DFT results

According to GGA-PBEsol, the neutral V_O defect (6-fold site) in tetragonal NbLaBa2O6 (I4/m, No. 87) (40-atom cell, chemical potentials of the pure elements) has a formation energy of 6.33 eV.
At the GGA-PBEsol level, a neutral In-on-Mg antisite in MgIn2Se4 (P-42m) (28-atom cell, from the pure elements) shows a formation energy of 2.00 eV.
According to GGA-PBEsol, the neutral As_i defect in orthorhombic AlGa3P2As2 (Amm2, No. 38) (32-atom cell, chemical potentials of the pure elements) has a formation energy of 3.13 eV.
At the r²SCAN level, the neutral P_Ga defect (site 4 of 4) in monoclinic Al2Ga4N5P (Cm, No. 8) (36-atom cell, chemical potentials of the pure elements) shows a formation energy of 3.96 eV.
At the GGA-PBEsol level, the neutral V_Al defect (12-fold site) in hexagonal Al6Pt4Ba (P-6m2, No. 187) (33-atom cell, chemical potentials of the pure elements) shows a formation energy of 2.19 eV.
At the SCAN+rVV10 level, the neutral V_La defect (site 1 of 2) in rhombohedral HfLa2SrO6 (R3, No. 146) (40-atom cell, chemical potentials of the pure elements) (remark: doubtful: it includes the strain energy of another functional's geometry) shows a formation energy of 12.42 eV.
According to DFT-LDA, the neutral Al_In defect in cubic AlInZr6 (Pm-3, No. 200) (32-atom cell, chemical potentials of the pure elements) (remark: doubtful: it includes the strain energy of another functional's geometry) has a formation energy of 0.25 eV.
At the PET-MAD-S 1.6 (machine-learned potential) level, the neutral Zn_Si defect (site 2 of 3) in monoclinic ZnRu6Si5 (C2/m, No. 12) (24-atom cell, chemical potentials of the pure elements) shows a formation energy of 1.07 eV.
At the vdW-DF-cx level, the neutral Al_Zn defect in orthorhombic AlCrZnS4 (Imma, No. 74) (28-atom cell, chemical potentials of the pure elements) (remark: doubtful: it includes the strain energy of another functional's geometry) shows a formation energy of -0.12 eV.
At the r²SCAN+SOC level, the neutral V_Hf defect (site 1 of 2) in hexagonal ZnAuHf4C2 (P-6m2, No. 187) (32-atom cell, chemical potentials of the pure elements) (remark: doubtful: it includes the strain energy of another functional's geometry) shows a formation energy of 4.83 eV.
According to r²SCAN, the neutral V_K defect in hexagonal ZnKSb (P-6m2, No. 187) (24-atom cell, chemical potentials of the pure elements) (remark: doubtful) has a formation energy of 2.19 eV.
At the GGA-PBEsol level, the neutral V_La defect in tetragonal GaIr4La2As3 (P-4m2, No. 115) (30-atom cell, chemical potentials of the pure elements) shows a formation energy of 4.47 eV.
At the HSE level, the neutral Pt_Al defect in tetragonal Al4Ni2PtRu (P4/mmm, No. 123) (32-atom cell, chemical potentials of the pure elements) (remark: doubtful: it includes the strain energy of another functional's geometry) shows a formation energy of 0.97 eV.
At the HSE level, the neutral V_F defect (5-fold site) in tetragonal InCs2F5 (P4/mmm, No. 123) (32-atom cell, chemical potentials of the pure elements) shows a formation energy of 5.11 eV.
At the PET-OMAD-S (machine-learned potential) level, the neutral V_In defect (site 6 of 8) in monoclinic In8P4As3Sb (Cm, No. 8) (32-atom cell, chemical potentials of the pure elements) shows a formation energy of 3.28 eV.
According to TPSS, the neutral Li_i defect in tetragonal HfSiC2 (P-4m2, No. 115) (32-atom cell, chemical potentials of the pure elements) (remark: doubtful: it includes the strain energy of another functional's geometry) has a formation energy of -0.11 eV.